Calculated properties

DFT (r2SCAN) run on Ru-doped Σ7 (321)[-111] symmetric tilt grain boundary in fcc Cu, solute swapped for a Cu atom 3.0 Å from the plane of the boundary, one per 0.96 nm² of boundary area (remark: this method missed its lab check) finished: segregation energy relative to a substitutional site in bulk Cu (negative = favorable segregation) = -0.09 eV
optB88-vdW//rev-vdW-DF2 run on Ru(EtCp)2 adsorbed on Al-terminated RuAl(100) precovered with 13.6 H per nm², 1.61 nm² cell (remark: the same calculation in rev-vdW-DF2 missed its lab check on clean surfaces) finished: surface binding energy of the adsorbate, Eb (negative if bound) = -1.74 eV
r2SCAN with half a core hole run on amorphous indium gallium zinc oxide with an atomic ratio of In:Ga:Zn = 1:3:2, O atom (of a hydroxyl; neighbours Ga at 1.88 Å (which has 5 O), Zn at 1.96 Å (4 O); H at 1.002 Å; 1.0 Å from the defect) at interstitial H (charge +1; as a hydroxyl; nearest metals Zn at 2.3 Å, Ga at 2.3 Å, Zn at 2.8 Å, Ga at 2.9 Å and Ga at 3.0 Å), convolved with a 1 eV broadening function, energies calibrated on the observed peak of ZnO (remark: not checked against measurements; a learned potential made the glass; includes a lasting rearrangement of the glass) finished: O K-edge peak absorption cross section (single peak) = 1.61 Mb
r2SCAN+rVV10 run on polar o-phase (Pca21) Hf0.5Zr0.5O2 (111) layer between two grounded Rh (111) contacts, 6 cation planes thick, ordered alloy, fcc Rh strained to fit the film, abrupt single-domain model, polarization counted from cubic fluorite, with 1/2 O added for each outermost cation at its top interface, polarized toward the top interface (remark: not checked against measurements) finished: normal component of the zero-field polarization for the geometry of the film's central layers, measured from centrosymmetric cubic fluorite = 40.9 μC/cm², electric displacement field at the center of the film = 43.0 μC/cm², mid-film strain along the film normal, referenced to bulk with identical in-plane lattice constants = -0.2 %, mean cation–anion relative polar displacement along the plane normal in the bulk = 0.17 Å
harmonic transition-state theory on r2SCAN+rVV10//rev-vdW-DF2 run on reaction Rh(Me-amd)(CO)2* → Rh(Me-amd)(CO)* + CO* on Rh(111) precovered with 15.9 Zn per nm², 1.57 nm² cell, Me-amd: N,N'-dimethylacetamidinate (remark: the same calculation in rev-vdW-DF2 missed its lab check on clean surfaces' barriers; the barrier may be too high, as the path starts above the reactants' lowest state; the slab's lower magnetic state isn't used; may be too fast, as any rise to the separated fragments isn't counted) finished: log10 of the rate constant of the forward reaction in s⁻¹ at 200 °C = 4.3, log10 of the rate constant of the forward reaction in s⁻¹ at 300 °C = 5.9, log10 of the rate constant of the forward reaction in s⁻¹ at 400 °C = 7.0, log10 γ at 300 °C, γ = reaction probability per gas-surface collision = 0.0
binary-encounter-Bethe (BEB) theory on G0W0 levels//ωB97X-D3(BJ) run on gaseous SnMe2Br, name: bromodimethyltin (remark: not checked against measurements) finished: total electron-impact ionization cross section at 10 eV = 0.308 Å², total electron-impact ionization cross section at 12 eV = 1.41 Å², total electron-impact ionization cross section at 15 eV = 3.57 Å², total electron-impact ionization cross section at 20 eV = 7.48 Å², total electron-impact ionization cross section at 30 eV = 12.2 Å², total electron-impact ionization cross section at 50 eV = 15.3 Å²
hybrid DFT (HSE06) run on In occupying one Al site near the interface between (001)-oriented bixbyite In2O3 and an amorphous Al2O3 overlayer, z = 1.4 Å into a-Al2O3 (z = 0 at interface 1), bonding neighbors: 4 O (remark: one site in one model; shallow levels aren't counted) finished: stable defect charge q over the entire band gap of bixbyite-type In2O3 = 0.00 e
r2SCAN+rVV10//rev-vdW-DF2 run on reaction Ti(N(CH3)2)2Cl2* → Ti(CH3NCH2)(N(CH3)2)Cl2* + H* on Al-terminated Al3Ti(110) precovered with 5.0 C2H5 per nm², 1.4 nm² surface supercell (remark: the same calculation in rev-vdW-DF2 missed its lab check on clean surfaces' barriers; the barrier may be too high, as the path starts above the reactants' lowest state; the program warned about an electronic state; the layer rearranges into a higher form than its reference, and a lower one may exist; it binds differently on the clean surface) finished: TS energy shift, covered minus clean surface, gas-referenced = 2.19 eV